## Zn$_3$Al$_2$Sn$_3$N$_8$ (Pm), neutral vacant nitrogen site (site 3 of 8), 32-atom supercell, referenced to the pure elements
HSE results
remark: doubtful: it includes the strain energy of another functional's geometry
defect formation energy: 2.12 eV

## Sr3CuPtO6 (C2/c)
HSE results
remark: not the ground state
calculated electronic gap between occupied and empty levels: 3.021 eV
maximum local spin moment: 0.714 μB

## LiTlSSe (I2$_1$2$_1$2$_1$), neutral vacant sulfur site, 32-atom simulation cell
HSE results
calculated largest eigenvalue gap in the neighborhood of the Fermi level: 1.646 eV
calculated electronic gap between occupied and empty levels: 1.646 eV

## NiPdSi (P$\bar{6}$2m)
r²SCAN results
mean density of states in a window of roughly ±0.4 eV centred on E$_F$: 0.305 states/eV per atom
modulus of rigidity (Hill average): 43.99 GPa
stiffness matrix element C11: 265.1 GPa
stiffness matrix element C12: 214.8 GPa
stiffness matrix element C13: 173.7 GPa
stiffness matrix element C33: 177.7 GPa

## Y$_2$Zn$_6$Ge$_3$ (P31m), neutral vacant germanium site, 33-atom simulation cell
r²SCAN results
mean density of states in a window of roughly ±0.4 eV centred on E$_F$: 0.243 states/eV per atom

## Y$_2$RhZn$_6$(11$\bar{2}$0) (P$\bar{3}$m1), 11.1-Å-thick slab
r2SCAN+SOC results
remark: doubtful: it includes the strain energy of another functional's geometry
surface formation energy: 1.31 J m-2

## ScNiC$_2$, film with its surfaces parallel to the (100) planes, thickness of about 8 Å, with substitution of the outermost Ni by Cu
rMS-RPBEl results
remark: doubtful
WF: 3.83 eV

## Zr$_4$NbC$_4$ (I4/m)
HSE12s results
calculated bandgap energy: 0.00 eV

## RbHS (Cmcm), (100) surface, 12.2 Å film
GGA-PBEsol results
calculated bandgap energy: 2.90 eV

## Nb$_5$WGa$_2$ (P$\bar{4}$m2)
r²SCAN results
ΔE$_f$: -0.19 eV atom⁻¹

## Ag4Sn3Se8 (R-3m), neutral Sn vacancy, 30-atom cell, from the pure elements
rev-vdW-DF2 results
remark: doubtful: it includes the strain energy of another functional's geometry
defect formation energy: 1.81 eV

## TaPt$_4$(100) (I4/m), 12.5-Å-thick slab
GGA-PBEsol results
calculated bandgap energy: 0.00 eV

## PbSnSeTe (R-3m), As substituting for Te (next to 6 Pb), 1 in 8
PET-OMat-S (machine-learned potential) results
substitution energy: 0.91 eV

## TaNbMoMn (F$\bar{4}$3m)
GGA-PBEsol results
stiffness matrix element C44: 78.71 GPa
isotropic Poisson ratio (VRH): 0.316
v$_L$ (polycrystal): 5.662 km s⁻¹
transverse acoustic velocity v$_T$ in polycrystalline form: 2.937 km s⁻¹
elastic-constant Debye temperature T$_D$: 395.6 K

## Ti2MoSeTe5 (Cm)
r2SCAN+rVV10 results
V/N: 26.0 Å³/atom

## NbAu$_2$ (P6/mmm), tin-on-niobium substitution, substitution level 1/9
GGA-PBEsol results
mean density of states in a window of roughly ±0.4 eV centred on E$_F$: 0.453 states/eV per atom

## InSn$_2$Sb(110) (I$\bar{4}$2d), 9.3-Å-thick slab
GGA-PBEsol results
mean density of states in a window of roughly ±0.2 eV centred on E$_F$: 0.230 states/eV per atom

## Rb2MgFeH6 (P-3m1)
SG4 results
average electronic part of the relative permittivity: 3.527
directionally averaged long-wavelength refractive index: 1.878

## InAl2Sb3 (C2), (100) surface, 20.0 Å film
HSE results
calculated bandgap energy: 1.28 eV

## SrCa2Zn2 (Cmmm), (100) surface, 4.4 Å film
rev-vdW-DF2 results
mean density of states in a window of roughly ±0.2 eV centred on E$_F$: 0.847 states/eV per atom

## CeRuSn (C2/m), (001) surface, 4.8 Å film
HSE results
WF: 3.38 eV

## Au$_2$InSn, film with its surfaces parallel to the (100) planes, ~8 Å slab cut parallel to {11-20} of the hexagonal parent structure, with Bi occupying the outermost In sites
r²SCAN results
mean density of states in a window of roughly ±0.2 eV centred on E$_F$: 0.373 states/eV per atom

## Ga$_5$NPAs$_3$ (Imm2)
GGA-PBEsol results
remark: without LO-TO splitting
top zone-centre optical mode: 425 cm-1

## TiCu3 (P63/mmc), (10-10) surface, 9.2 Å film
HSE results
remark: doubtful: it includes the strain energy of another functional's geometry
surface formation energy: 1.56 J m-2

## tetragonal Pt$_3$Al (P4/mbm)
r2SCAN+rVV10 results
mean density of states in a window of roughly ±0.4 eV centred on E$_F$: 0.510 states/eV per atom

## AgSn$_2$Bi(100) (P2$_1$/m), 7.9-Å-thick slab
TASK results
mean density of states in a window of roughly ±0.2 eV centred on E$_F$: 0.308 states/eV per atom

## Ni$_7$Ge$_2$Si(100) (I4/mmm), 7.2-Å-thick slab
PET-OMat-S (machine-learned potential) results
surface formation energy: 1.38 J m-2

## La$_4$Sn$_3$ (I$\bar{4}$3d), antimony-on-tin substitution, substitution level 1/12
GGA-PBEsol results
substitution energy: -0.89 eV

## SrCaMoAgO6 (Cm)
PET-OMat-S (machine-learned potential) results
V/N: 13.9 Å³/atom

## AgCu$_2$ (Fd$\bar{3}$m), gold-on-silver substitution, substitution level 1/8
GGA-PBEsol results
substitution energy: -0.20 eV

## Ba$_2$N$_2$At(010) (C2/c), 8.8-Å-thick slab
HSE results
remark: doubtful: this k-mesh is coarse for a metal
VBM depth below vacuum: 2.55 eV

## WN2 (P6422), (10-11) surface, 15.8 Å film
HISS results
calculated bandgap energy: 1.27 eV